DFT results

Crystal & Symmetry & Case & Functional & Remark & Result & observed \\
\hline
MnP-type PdGe & Pnma & (001) surface, 12.7 Å film & DFT (PBEsol) & - & work function 4.53 eV & - \\
GaTaTe4 & P2/m, No. 10 & - & PBE+rVV10L & - & average DOS within approximately ±0.2 eV of the Fermi level 0.513 states/eV per atom & - \\
CaCdPb & P-62m & (10-10) surface, 13.3 Å film & DFT (PBEsol) & - & surface energy σ 0.80 J/m2 & - \\
AsCrP & C2/m, No. 12 & - & SevenNet-0 (machine-learned potential) & doubtful: it relaxed to a cell whose proportions differ from the given one's by over 8%; without LO-TO splitting & highest optical phonon frequency at Γ 442 cm⁻¹ & - \\
Ta2SeS3 & P3m1 & - & DFT-LDA & doubtful: it includes the strain energy of another functional's geometry & E_f -1.11 eV atom⁻¹ & - \\
ordered TiSi0.5Ge0.5 & C2/m, No. 12 & neutral Ti_Ge defect, (001) biaxial strain ε = +2.4% (indexed on the ordered crystal's axes), 36 atoms per cell & DFT (PBE) & - & mean outward displacement of first-shell atoms from the defect site -0.041 Å; largest host-atom relaxation distance 0.422 Å & - \\
IPSn & Cm, No. 8 & - & PET-MAD-S 1.6 (machine-learned potential) & - & atomic volume 31.9 A^3/atom & - \\
ordered Sc0.5In0.5N & - & (100)-oriented film, ≈10-Å-thick layer, film plane {110} in the underlying cubic frame, outermost Sc exchanged for Y & DFT (PBEsol) & - & average distance from each atom to its closest neighbor 2.206 Å; separation of the outermost nuclei along the surface normal 8.139 Å; d_NN between a substituted site and the rest of the film 2.190 Å & - \\
GaAl4AsSb4 & P1 & - & DFT (r2SCAN) & doubtful & electron band mass 0.18 m_0 & - \\
In3Al2PAs4 & Cm & - & DFT (PBE) & - & electron band mass 0.04 m_0 & - \\
N3NbTa2(10-10) slab & P-62c, No. 190 & 9.0-Å-thick slab & DFT (PBEsol) & - & average distance from each atom to its closest neighbor 2.026 Å; z_max − z_min of the slab's atomic positions 8.016 Å; minimum interatomic distance 1.957 Å & - \\
Au3Ga4In2 & P-3m1, No. 164 & - & MACE-MPA-0 (machine-learned potential) & - & G_H 13.39 GPa; Young's modulus E in the Hill approximation 37.41 GPa; second-order elastic constant C11 81.92 GPa; second-order elastic constant C12 51.61 GPa; second-order elastic constant C13 49.53 GPa; second-order elastic constant C33 81.97 GPa & - \\
Ni3Sn4 & C2/m & (110) surface, 11.6 Å film & DFT (PBE) & - & average DOS within approximately ±0.2 eV of the Fermi level 0.642 states/eV per atom & - \\
SrCeO3 (strontium cerate) & P3m1, No. 156 & K_Sr defect, 1 out of 6 & DFT (PBE) & - & length of lattice vector a 3.889 Å; cell parameter along the c axis 6.157 Å; mean dopant-site bond length (CN = 7) 2.825 Å; ΔV/V (per-atom volumes) 2.891 % & - \\
wurtzite aluminium phosphide(10-10) slab & P63mc, No. 186 & 13.5-Å-thick slab & DFT (r2SCAN) & - & EA 3.85 eV & - \\
ZrTiN2Cl2 & P2/m & - & PET-OMAD-S+D3(BJ) (machine-learned potential) & without LO-TO splitting & highest optical phonon frequency at Γ 729 cm⁻¹ & - \\
CaB6 (calcium hexaboride) & Pm-3m, No. 221 & (110) surface, 8.8-Å-thick slab & DFT (r2SCAN) & doubtful: the k-mesh, or the interpolation on it, may be too coarse & work function 5.13 eV & CaB6 (Pm-3m): work function = 2.86 eV (thermionic emission) \\
NbVO5 & Cm & (010) surface, 3.7 Å film & DFT-LDA & - & EA 4.87 eV & - \\
AlLaRu & Imma, No. 74 & neutral Al_Ru defect, (001) biaxial strain ε = +2.25% (indexed on the ordered crystal's axes), 24 atoms per cell, elemental reference states & DFT (PBE) & - & defect formation energy 0.56 eV & - \\
In (indium) & - & (001)-oriented film, ~12 Å thick, outermost In replaced by Ti & DFT (PBE) & doubtful & magnetization M 0.45 μB per atom & - \\
O6PbSr2Zr & Fm-3m, No. 225 & - & DFT (PBEsol) & - & theoretical density 6.496 g/cm³; average distance from each atom to its closest neighbor 2.240 Å; length of lattice vector a 8.351 Å; mean separation ⟨d⟩ between strontium and its 12 closest neighbors 2.953 Å & - \\
ordered BiSbS1.5Te1.25Se0.25 & Pm, No. 6 & - & PBE+D3(BJ) & - & mean separation ⟨d⟩ between selenium and its 3 closest neighbors 2.855 Å; mean separation ⟨d⟩ between tellurium and its 3 closest neighbors 3.099 Å & - \\
Hf2TiCN2 & P-3m1 & - & DFT (PBE) & - & average DOS within approximately ±0.2 eV of the Fermi level 0.345 states/eV per atom; G_H 174.6 GPa; Young's modulus E in the Hill approximation 426.0 GPa; second-order elastic constant C11 483.1 GPa; second-order elastic constant C12 133.8 GPa; second-order elastic constant C13 144.8 GPa & - \\
FH4N(10-10) slab & P63mc, No. 186 & 11.3-Å-thick slab & r²SCAN+D3(BJ) & - & surface energy σ 0.23 J/m2 & - \\
ordered In0.5Al0.5As0.5Sb0.5 & P3m1, No. 156 & Ge_In defect, 1 out of 9 & r²SCAN+rVV10 & doubtful: it includes the strain energy of another functional's geometry & substitution energy 1.36 eV & - \\
MgSiN2 (magnesium silicon nitride) & P3m1, No. 156 & (11-20) surface, 4.7-Å-thick slab & DFT (PBE) & - & average distance from each atom to its closest neighbor 1.774 Å; z_max − z_min of the slab's atomic positions 3.531 Å; minimum interatomic distance 1.638 Å & - \\
AgAl5(100) slab & C2/m, No. 12 & 21.2-Å-thick slab & DFT (r2SCAN) & doubtful & average DOS within approximately ±0.2 eV of the Fermi level 0.362 states/eV per atom & - \\
CrTaO4 & I41md & - & MACE-MPA-0 (machine-learned potential) & - & atomic volume 11.3 A^3/atom & - \\
Pt2Ga3 & P-3m1 & (0001) surface, 10.4 Å film & WC & doubtful & average DOS within approximately ±0.2 eV of the Fermi level 0.195 states/eV per atom & - \\
Ni2GeSi & P21 & (100) surface, 13.8 Å film & DFT (PBE) & doubtful: it includes the strain energy of another functional's geometry & surface energy σ 0.56 J/m2 & - \\
ordered Si0.5Ge0.5 & P63mc, No. 186 & neutral V_Ge defect (site 2 of 2), 32 atoms/cell & DFT (PBE) & - & calculated HOMO-LUMO gap 0.000 eV & - \\
monoclinic NiTi(010) slab & - & 11.9-Å-thick slab & r²SCAN+rVV10 & - & work function 4.45 eV & - \\